Simulation summary

Compound & Case & Functional & Remark & Result \\
\hline
wurtzite-structure Al0.67Sc0.33N with 8.33% of its cation sites occupied by La & (0001) thin film, -3% epitaxial strain, one Al28Sc16La4N48 SQS supercell, lowest unconstrained path found for ferroelectric switching of 48 f.u. & DFT (LDA) & not checked against measurements & switching barrier Eb 56.6 meV per formula unit \\
polar orthorhombic (Pca21) ZrO2 with Cd on 3.12% of the cation sites and compensating vacancies on 1.56% of the O sites & stress-free, one quasi-random Zr31CdO63 cell, uniform polarization reversal with oxygen crossing the cation planes, through Pbcm & DFT (LDA) & not checked against measurements & switching barrier Eb 131.4 meV per formula unit; energy difference between the reversed and initial states at fixed dopant positions 0.0 meV per formula unit; ½ΔP on switching, c-axis component 64.7 μC cm⁻² \\
Mg/Nb co-substituted wurtzite GaN with cation-site fractions of 4.17% Mg and 2.08% Nb & unstressed, one Ga45Mg2NbN48 SQS, uniform polarity inversion across the flat-layer hexagonal state & r2SCAN+rVV10 & not checked against measurements & switching barrier Eb 431.0 meV per formula unit; energy difference between the reversed and initial states at fixed dopant positions 0.4 meV per formula unit; ½ΔP on switching, c-axis component 132.5 μC cm⁻² \\
polar orthorhombic (Pca21) ZrO2 with In on 12.5% of the cation sites and Ta on 12.5% of the cation sites & stress-free, one quasi-random Zr24In4Ta4O64 cell, uniform polarization reversal with oxygen crossing the cation planes, through Pbcm & r2SCAN+rVV10 & not checked against measurements & switching barrier Eb 126.7 meV per formula unit; energy difference between the reversed and initial states at fixed dopant positions 1.5 meV per formula unit; ½ΔP on switching, c-axis component 67.6 μC cm⁻² \\
polar orthorhombic (Pca2_1) Hf0.5Zr0.5O2, Si on 6.25% of cation sites, uncompensated O vacancies on 3.12% of O sites & stress-free cell, one SQS of composition Hf15Zr15Si2O62, uniform +P to -P reversal, polar ↔ spacer layers & r2SCAN+rVV10 & not checked against measurements; the polar phase is strongly distorted & switching barrier Eb 33.3 meV per formula unit; energy difference between the reversed and initial states at fixed dopant positions 22.5 meV per formula unit; ½ΔP on switching, c-axis component 37.0 μC cm⁻² \\
wurtzite-structure Al0.67Sc0.33N with 8.33% of its cation sites occupied by Y & stress-free, one Al28Sc16Y4N48 SQS, most favourable unconstrained ferroelectric reversal path identified in a cell of 48 f.u. & DFT (LDA) & not checked against measurements & switching barrier Eb 52.9 meV per formula unit \\
wurtzite-structure AlN with an overall cation-site Sc fraction of 16.7% and the dopants placed only in every other basal plane & Al40Sc8N48 cell at zero stress, most favorable ferroelectric switching path found without constraints in 48 formula units & DFT-r2SCAN & not checked against measurements & switching barrier Eb 77.9 meV per formula unit \\
silicon-doped ZrO2 in the polar Pca2_1 phase, Si on 6.25% of cation sites & (001) epitaxial film, biaxial strain of -2%, alloy modelled by one Zr30Si2O64 SQS, spatially uniform switching via a tetragonal structure & DFT-r2SCAN & not checked against measurements & switching barrier Eb 30.0 meV per formula unit; energy difference between the reversed and initial states at fixed dopant positions 12.2 meV per formula unit; ½ΔP on switching, c-axis component 49.0 μC cm⁻² \\
Zr-doped o-HfO2 (Pca2₁) at 75% of the cation sites, with the dopants layered in successive adjacent cation planes perpendicular to b & mechanically free, Zr24Hf8O64 cell, homogeneous polarization reversal along the pathway through the tetragonal polymorph & DFT-PBEsol & not checked against measurements & switching barrier Eb 50.2 meV per formula unit; energy difference between the reversed and initial states at fixed dopant positions -0.1 meV per formula unit; ½ΔP on switching, c-axis component 54.5 μC cm⁻² \\
wurtzite-type GaN & (0001) film, +2% biaxial strain, homogeneous polarization switching via the h-BN-like structure & DFT-r2SCAN & not checked against measurements & switching barrier Eb 486.4 meV per formula unit \\
B4 Al0.67Sc0.33N with 2.08% cation deficiency and 2.08% nitrogen deficiency in the form of charge-compensating vacancies & stress-free, one Al31Sc16N47 SQS, most favourable unconstrained ferroelectric reversal path identified in a cell of 48 f.u. & DFT-r2SCAN & not checked against measurements & switching barrier Eb 43.6 meV per formula unit \\
wurtzite-structure GaN with 8.33% of its cation sites occupied by Sc & (0001) thin film, -3% epitaxial strain, one Ga44Sc4N48 SQS supercell, lowest unconstrained path found for ferroelectric switching of 48 f.u. & r2SCAN+rVV10 & not checked against measurements & switching barrier Eb 123.2 meV per formula unit \\
wurtzite-structure AlN with 4.17% of its cation sites occupied by B & (0001) epitaxial film, biaxial strain of -3%, alloy modelled by one Al46B2N48 SQS, spatially uniform P reversal passing through hexagonal BN-like layers & DFT-r2SCAN & not checked against measurements & switching barrier Eb 650.1 meV per formula unit; energy difference between the reversed and initial states at fixed dopant positions 0.0 meV per formula unit \\
silicon-doped HfO2 in the polar Pca2_1 phase, Si on 6.25% of cation sites & uniform switching with polar-spacer interchange, (111) film, ε_biax = -2%, one quasirandom Hf30Si2O64 cell & DFT-r2SCAN & not checked against measurements; another path to the same state is lower & switching barrier Eb 19.4 meV per formula unit \\
wurtzite GaN with Sc on 45.8% of the cation sites & stress-free, one quasi-random Ga26Sc22N48 cell, uniform polarization reversal through the layered hexagonal structure & DFT-r2SCAN & not checked against measurements & switching barrier Eb 119.9 meV per formula unit; energy difference between the reversed and initial states at fixed dopant positions -1.5 meV per formula unit \\
wurtzite-structure GaN with 41.7% of its cation sites occupied by Sc & unstressed, one Ga28Sc20N48 SQS, uniform polarity inversion across the flat-layer hexagonal state & DFT (LDA) & not checked against measurements & switching barrier Eb 114.3 meV per formula unit; energy difference between the reversed and initial states at fixed dopant positions -1.6 meV per formula unit \\